Within r²SCAN+rVV10, the GaSe/GaSe bilayer at 0° twist with its top layer translated halfway from AbbA BccB to AbbA CaaC registry (under a vertical pressure of 2 GPa, sites lettered from the bottom, anions in capitals) (remark: not checked against measurements) is found to have an energy (enthalpy) relative to AbbA BccB stacking of 30.52 meV per unit cell and an interlayer spacing between the facing atomic planes of 3.110 Å.